Crystal  Space group  Functional  Result
O6Pb2SnTi  I4mm  DFT (PBEsol)  lattice constant a 5.652 Å; lattice constant c 8.083 Å; density 8.706 g/cm³; mean distance to the nearest neighbour 2.073 Å
Ag3O3Sb  R3c  MACE-MPA-0 (machine-learned potential)  volume 15.4 Å³ per atom